Computed values

compound, symmetry, theory, calculated energy band gap [eV]
CoCuTi2, #123, r2SCAN, 0.00